First-principles data

According to HSE06, the Ga–Zn complex (Ga_{Al}–Zn_{Al}) in corundum (Al2O3) (charge 0, spin 1/2, about C1 symmetry, nucleus: Al with 6 O at 1.85 to 1.96 Å, 1.92 Å from the atom with the most spin) (remark: HSE06, which gave the structure, may spread the hole too far; the isotropic part lacks core polarization) has a ²⁷Al isotropic hyperfine coupling constant of -14.5 MHz and a b(²⁷Al) = (A_∥ − A_iso)/2 of 0.83 MHz.
At the ωB97M-V//r²SCAN+rVV10 level, the reaction N2H4(g) → NH2* + NH2* (dissociative adsorption; NH2 goes to the Ga atom and NH2 to the N atom) at two top atoms that face each other across a trough (bare Ga and bare N) on clean GaN(10-10) (1.32 nm² cell) (remark: not checked against measurements) shows an adsorption energy of the reactant before it reacts (negative values mean binding) of -2.11 eV and an E(product) − E(separated reactants) of -1.65 eV.
According to r²SCAN+rVV10//rev-vdW-DF2, the reaction Ru(acac)2(CO)2* + O* → Ru(acac)2(CO)* + CO2* on Ru(0001) precovered with 5.0 O per nm² (1.59 nm² cell, acac: acetylacetonate) (remark: the same calculation in rev-vdW-DF2 missed its lab check on clean surfaces' barriers; the barrier may be too low, as DFT didn't follow the whole path; DFT didn't follow the whole path) has a transition-state energy relative to the separately adsorbed reactants of 1.74 eV.
According to PBEsol on r²SCAN geometries, Ti-site Fe (Fe_{Ti}) in Ti3SiC2 (P63/mmc) (energetically preferred site among the inequivalent ones) (remark: not checked against measurements) has a solution energy of Fe relative to bulk Fe and bulk Ti of 2.35 eV.